NiCdF6 (space group R-3) / DFT-HSE06 / theoretical band-gap energy: 3.9 eV
Ag4SeF2 (space group I4/mmm) / DFT (LDA) / cell volume per atom: 19 Å³ per atom
Ag12CuIn3 (space group P4/mmm), +1.2% uniaxial strain along [110] / DFT-r2SCAN / cell volume per atom: 18 Å³ per atom
MnFeGe2 (space group P4/mmm), P4/mmm ordering, 67% unlike pairs / PBEsol+DMFT / max. long-lived d moment (PM state): 0.662 μB / instantaneous d-shell moment (maximum over sites): 2.007 μB / effective mass enhancement: 1.610
RhPS (space group Pmn21) / PET-MAD-S 1.6 (machine-learned potential) / formation energy: -0.8 eV per atom
MoIrCo (space group P21/m) / DFT-HSE06 (remark: doubtful: it includes the strain energy of another functional's geometry) / formation energy: 0.1 eV per atom
Pd5AuBi4 (space group Immm), under 4 GPa pressure / DFT-PBEsol / electronic density of states near the Fermi level (within about 0.2 eV): 0.434 states/eV per atom
BiTaS4 (space group P2/m) / DFT (LDA) / frequency of the lowest Γ-point optical mode (negative values denote imaginary frequencies): -58.02 1/cm
Cu6Sn (space group R-3m), +2.25% (10-10) biaxial strain, out-of-plane dimension fixed / DFT-r2SCAN (remark: doubtful) / elastic strain energy: 11.54 meV atom⁻¹
Ag5Te2Se (space group C2/c) / DFT-r2SCAN / cell volume per atom: 26 Å³ per atom
KErO2 (space group R-3m), +1.6% uniaxial strain along [0001] / vdW-DF2 (remark: doubtful: the cells may be in different spin or electronic states, so their differences needn't come from the stated change) / largest on-site spin moment: 2.876 μB
NiAs-type BaO / BEEF-vdW / bulk modulus: 65 GPa [measured: BaO (Fm-3m): bulk modulus 74.06 GPa (298 K, isothermal)]
NbMoCo (space group Cm), at 5 GPa / DFT-HSE06 / theoretical band-gap energy: 0.0 eV
HgCd7S6Se2 (space group P3m1) / DFT-HSE06 / theoretical band-gap energy: 1.5 eV
CoRh2Se4 (space group C2/m) / SevenNet-l3i5 (machine-learned potential) / formation energy: -0.3 eV per atom
Al4B3P3As4 (space group R3m), +1.5% uniaxial strain along [0001] / DFT-r2SCAN / harmonic mean of the directional hole effective masses: 0.297 m_e / elastic strain energy: 2.786 meV atom⁻¹ / uniaxial stress (+ tensile, − compressive): 3.314 GPa